Computed values

At the LAK + Boltzmann transport with a constant relaxation time level, Pb₂P₃O₁₀ (Cm) (r2SCAN structure, axes c < a < b) (remark: the same calculation in r2SCAN missed its lab check on Hall coefficients for a constant mean free path; a component's sign depends on the scattering that is assumed; so anisotropic that a polycrystal's value can lie far from the mean) shows an ordinary ⟨RH⟩ (295 K, B → 0, orientation average) of 3.82 ×10⁻¹⁰ m³/C.
At the r2SCAN with a full core hole level, an O atom (neighbours Zn at 1.84 Å (which has 3 O), Zn at 2.01 Å (5 O), In at 2.18 Å (6 O), In at 2.22 Å (6 O); 3.13 Å from the defect) at an O vacancy (charge +2; the missing O was bonded to 1 Ga and 2 Zn; nearest metals Zn at 2.4 Å, Zn at 2.5 Å, Ga at 2.7 Å, In at 2.9 Å and Ga at 3.4 Å) in amorphous mixed oxide of indium, gallium and zinc in the atomic proportions 5:1:3 (1 eV broadening, energy scale calibrated to ZnO's measured peak) (remark: such values missed their lab check; a learned potential made the glass) shows a leading-edge position of the O K-edge XAS at σ_abs = 0.25 Mb of 531.19 eV, a normalized first moment of the O K-edge XAS spectrum over 528–548 eV of 538.53 eV, a 1st peak energy in O K-XANES (of 3 peaks) of 534.5 eV, a position of the 2nd of 3 oxygen K-edge absorption peaks of 538.6 eV and an O K-edge absorption peak energy (3rd of 3 peaks) of 540.5 eV.
According to harmonic transition-state theory on optB88-vdW//rev-vdW-DF2, CH₂CN* → CHCN* + H* on Co(0001) (remark: the same calculation in rev-vdW-DF2 missed its lab check on barriers) has a lg(k_fwd/s⁻¹) at 200 °C of 4.6, a lg(k_fwd/s⁻¹) at 300 °C of 6.1, a lg(k_fwd/s⁻¹) at 400 °C of 7.1 and a log10 of the reverse reaction rate per site in s⁻¹ at unit coverages and 300 °C of 7.1.
According to PBEsol ΔSCF on r2SCAN+rVV10 geometries, a surface C atom (bonded to 3 H, and to C of the adsorbate; 1.3 Å above the adsorbate-free surface's top heavy atom) beside reacted 3-hexyne (turned into C7H13 (with CH3 from the slab, on Si)) on CH₃-terminated amorphous SiO₂ (4.1 Si-CH₃ nm⁻²) (coverage 0.69 per nm²) (remark: its lab check passed, but had no case like this; one small patch, and a learned potential made the glass; other products may be lower) has an EB(C 1s) (adsorbate-free surface E_vac = 0, calibrated to one experimental line) of 289.70 eV.
According to LAK on r2SCAN geometries, a Zn atom (bonded to 4 O; 3.24 Å from the defect) at an O vacancy (charge 0; the missing O was bonded to 1 In, 1 Ga and 1 Zn; nearest metals Zn at 1.7 Å, In at 2.0 Å, Ga at 2.6 Å, Zn at 3.2 Å and Ga at 3.6 Å) in amorphous In-Ga-Zn oxide (In:Ga:Zn = 1:3:2) (remark: such values missed their lab check; a learned potential made the glass) has a ⁶⁷Zn C_Q of 25.8 MHz.
At the ωB97X-D3(BJ) level, gas-phase ligand exchange between Al(CH₃)₂Cl and AlI₃ to form Al(CH₃)₂I and AlClI₂ shows a ΔS of reaction at 1 bar and 298 K of 11.6 J/(mol K) and a zero-point vibrational energy contribution to the heat of reaction of 0.3 kJ/mol.
According to transition-state theory on optB88-vdW//r2SCAN+rVV10, the reaction HfCl4 → HfCl3* + Cl* at a full inhibitor layer of ethanol (bound by EtOH → C2H5O* + H*; 5.1 per nm²), less one molecule per cell, on bare C54-TiSi₂(001) slab (1.57 nm² cell, gas at 10 Pa) (remark: not checked against measurements; from a constrained structure, not a true saddle; the inhibitors move aside, over an unknown barrier; the slab has a lower form; with estimated vibrations) has a log kb (base 10, backward reaction, s⁻¹) at 250 °C of 11.6 and a log10(forward TOF / s⁻¹) at 250 °C, without the back reaction of 4.1.
According to rev-vdW-DF2//r2SCAN+rVV10, the reaction N-H* + SiMe3(OMe) → N-SiMe3* + MeOH (SiMe3(OMe) = methoxytrimethylsilane) on amorphous Si3N4 with 4.3 NH2 and 4.3 NH per nm² (1.16 nm² cell) (remark: r2SCAN+rVV10 missed its lab check on barriers; a higher saddle may lie on the way; its edge-sharing tetrahedra may be unusually reactive; one patch of a glass that a learned potential made; the slab has a lower form) has an activation barrier relative to the adsorbed state of 1.30 eV and a transition-state energy referenced to the reactants at infinite separation of 0.66 eV.
According to HISS, H_O (one H on an O site) in amorphous In-Sn-Zn oxide with In:Sn:Zn = 3:1:2 (remark: a learned potential made the glass; not checked against measurements) has a spread (1σ) over sites in the reaction energy per H of H₂ gas filling the vacancy, with charge 0 empty and +1 filled and the Fermi energy at the CBM of 0.40 eV and a spread (1σ) over sites in the reaction energy per H of H₂ gas filling the vacancy, with charge +2 empty and +1 filled and the Fermi energy at the CBM of 0.37 eV.
At the PBEsol + SOC + Landauer transport level, the fcc Cu(111) / fluorite AuAl2(110) junction (listed from the bottom up, matched at 14:3 surface cells, strained by up to 1.5%, each crystal's close-packed rows turned from the last one's by 4°) (remark: the same calculation in r2SCAN missed its lab check on sharp joins of pure metals; an idealized interface) shows a resistance-area product of 0.725 fΩ m², a mean electron reflection probability for incidence from the lower Cu of 53.7 %, an average electron reflection probability on incidence from the upper AuAl₂ of 21.3 % and a Landauer–Büttiker conductance per unit area of 0.5169 ×10¹⁵ S/m².
At the r2SCAN+rVV10 level, one CO2 molecule in Si₄O₅N₂ (amorphous) (at one cell's bottleneck, in a ring of 6 Si, 1 N and 5 O atoms, centred 1.97 Å from the nearest atom of the undisturbed glass, closest contact C to O 2.43 Å) (remark: not checked against measurements; a learned potential made the glass; for the intact gas, which may also react with the glass) shows an energy barrier for permeation from the gas phase to the highest saddle point on the most favourable path through the glass of 1.39 eV, a diffusion activation energy ED (maximum along the most favourable pathway through the glass, measured from the most stable site) of 1.93 eV and a ΔZPE (permeation barrier) of 0.05 eV.
At the r²SCAN level, aluminum-on-platinum-site plus platinum monovacancy pair in Pt₂Al₃ (P-3m1) (remark: not checked against measurements; a lower path may exist) shows an activation volume of migration in the basal plane of 3.2 Å³, a harmonic TST attempt frequency (Vineyard) for basal-plane hops of 38 THz and a magnitude of the imaginary frequency at the saddle point for basal-plane migration of 2.0 THz.